crystal, symmetry, method, remark, photon energy hν at the 1 per micron onset of direct absorption [eV], computed onset–gap separation (E_onset − E_gap) [eV], photon energy hν at the 10 per micron onset of direct absorption [eV], α_direct at λ = 589 nm [per μm], ideal PCE at 0.5 μm absorber thickness (direct transitions only) [%]
tetragonal RbKCdO₂, "I4mm, No. 107", r²SCAN shifted to the HSE06 gap, -, 3.73, 0.68, 4.18, 0.00, 0.9
Bi2FeO(SeO3)2Cl3, P21/m, r²SCAN+U+rVV10 shifted to the HSE06 gap, -, 3.12, 0.04, 4.02, 0.00, 3.2
tetragonal Rb₃CuF₅, "P4/mbm, No. 127", r²SCAN shifted to the HSE06 gap, -, 6.81, 1.58, 6.89, 0.00, 0.0
BaZn2(PO4)2, P21/c, r²SCAN shifted to the HSE06 gap, -, 6.80, 0.68, 7.65, 0.00, 0.0
BiAlF6, R-3, r²SCAN shifted to the HSE06 gap+SOC, -, 6.07, 0.03, 6.08, 0.00, 0.0
Ra2HOAt, C2/m, r²SCAN+rVV10 shifted to the HSE06 gap, -, 3.91, 0.29, 4.16, 0.00, 0.2
trigonal TlBaCeBr₆, "P-31c, No. 163", r²SCAN+U shifted to the HSE06 gap, -, 5.89, 1.26, 7.07, 0.00, 0.0
monoclinic Tm₅As₂O₁₀Cl, "C2/m, No. 12", r²SCAN shifted to the HSE06 gap, 4f levels left out, 4.26, 0.14, 4.38, 0.00, 0.0
tetragonal ordered Ba₀.₇₅Sr₀.₂₅Br₂, "I4/mmm, No. 139", r²SCAN+rVV10 shifted to the HSE06 gap, -, 5.93, 0.37, 6.44, 0.00, 0.0
triclinic K₂AuSbCl₆, "P1, No. 1", r²SCAN+rVV10 shifted to the HSE06 gap, -, 3.95, 0.15, 4.10, 0.00, 0.0
tetragonal K₂MnCrCl₆, "I4/m, No. 87", r²SCAN+U+rVV10 shifted to the HSE06 gap, -, 4.62, 1.52, 4.84, 0.00, 0.3
Rb2KLiTe2, Ibam, r²SCAN+rVV10 shifted to the HSE06 gap, -, 2.93, 0.08, 3.72, 0.00, 5.3
tetragonal K₂MgH₄, "I4/mmm, No. 139", r²SCAN shifted to the HSE06 gap, -, 4.93, 0.42, 5.27, 0.00, 0.0
rhombohedral Ca₆N₂Te₃, "R-3c, No. 167", r²SCAN+rVV10 shifted to the HSE06 gap, -, 3.20, 0.35, 3.40, 0.00, 3.1
Li2Ca2P6O18·8H2O, P-1, r²SCAN shifted to the HSE06 gap, -, 7.79, 0.45, 9.12, 0.00, 0.0
ScIrF6, R-3, r²SCAN shifted to the HSE06 gap+SOC, -, 4.10, 0.22, 5.29, 0.00, 0.0
triclinic C₂₂H₁₈N₄O₆, "P-1, No. 2", r²SCAN+rVV10 shifted to the HSE06 gap, -, 3.21, 0.33, 3.39, 0.00, 2.5
Y6PoO12, R-3, r²SCAN shifted to the HSE06 gap, -, 2.96, 0.13, 3.89, 0.00, 4.6
monoclinic VOF₃, "P2₁/c, No. 14", r²SCAN+rVV10 shifted to the HSE06 gap, -, 4.55, 0.08, 4.87, 0.00, 0.0
monoclinic Rb₃Cu₂CoF₉, "Cm, No. 8", r²SCAN+U shifted to the HSE06 gap, -, 3.67, 0.64, 3.70, 0.00, 0.5
monoclinic NH₄HS₂O₇, "P2₁/c, No. 14", r²SCAN+rVV10 shifted to the HSE06 gap, -, 8.65, 1.05, 9.29, 0.00, 0.0
Na2MnCl4, Cmmm, r²SCAN+U+rVV10 shifted to the HSE06 gap, -, 6.15, 0.98, 6.89, 0.00, 0.0
C12H7CuF5N, P-1, r²SCAN+rVV10 shifted to the HSE06 gap, -, 3.28, 0.00, 4.17, 0.00, 1.9
monoclinic Cs₂ZrMo₃O₁₂, "C2/c, No. 15", r²SCAN shifted to the HSE06 gap, -, 5.22, 0.09, 5.38, 0.00, 0.0
monoclinic C₁₂H₁₄N₂NiO₄, "C2/c, No. 15", r²SCAN+rVV10 shifted to the HSE06 gap, -, 3.93, 0.03, 4.06, 0.00, 0.1
tetragonal CaAtF, "P4/nmm, No. 129", r²SCAN+rVV10 shifted to the HSE06 gap, -, 4.17, 0.20, 4.66, 0.00, 0.0
monoclinic Na₂Tl(CO₃)(PO₄), "P2₁/m, No. 11", r²SCAN shifted to the HSE06 gap, -, 4.31, 1.34, 4.91, 0.00, 0.7
GdTmCl6, C2, r²SCAN+rVV10 shifted to the HSE06 gap, 4f levels left out, 6.09, 0.29, 7.12, 0.00, 0.0
CsK2TeF, P4/mmm, r²SCAN+rVV10 shifted to the HSE06 gap, -, 3.04, 0.16, 3.63, 0.00, 4.4
rhombohedral Ac₃BiSn₄O₁₄, "R-3m, No. 166", r²SCAN shifted to the HSE06 gap, -, 4.70, 0.59, 5.02, 0.00, 0.0
NaSrP3O9, P-1, r²SCAN shifted to the HSE06 gap, -, 8.17, 0.69, 9.33, 0.00, 0.0
Cs4(HSeO4)2(H3AsO4)(SeO4), P21, r²SCAN shifted to the HSE06 gap, -, 6.75, 0.90, 7.24, 0.00, 0.0